Crystal; Space group; System; Method; Result
O9 Se4; R-3; -; r²SCAN+D3(BJ); wavenumber of the lowest-lying optical phonon at the Brillouin zone centre (negative if imaginary) 74.57 cm⁻¹
Fe1 V2; P-3m1; at the lattice parameters of V2Ru; r²SCAN; average DOS within approximately ±0.2 eV of the Fermi level 0.501 states/eV per atom
Ga2 Na2 O1 Se3; C2; -; r²SCAN; "minimum distance from Se to its nearest neighbors 2.394 Å; maximum distance from Se to its first-shell neighbors 2.427 Å"
Cd1 Mg1 Te4 Zn2; Amm2; -; r²SCAN; reciprocal of the direction-averaged inverse hole effective mass 0.348 mₑ
Lu3 Mg1 O1; Pm-3m; -; HSE06; K_0 76 GPa
Al1 Ga1 N4 Y2; I-4; -; PBEsol; "density ρ 5.375 g/cm3; average nearest-neighbor distance ⟨d_NN⟩ 2.011 Å; unit-cell edge length a 5.419 Å; unit-cell parameter c 6.954 Å; mean Y-site bond distance (CN = 4) 2.296 Å"
Al1 Ga2 In3 N6; P3m1; -; PBEsol; "wavenumber of the lowest-lying optical phonon at the Brillouin zone centre (negative if imaginary) 52.97 cm⁻¹; isotropic average of the lattice thermal conductivity tensor at room temperature 50.33 W/(m K); lattice contribution to the thermal conductivity normal to the c axis at room temperature 63.07 W/(m K); directionally averaged lattice thermal conductivity at room temperature without isotope scattering 52.00 W/(m K)"
Mn4 Os1 Ta1; F-43m; -; WC; volume 12.1 Å³/atom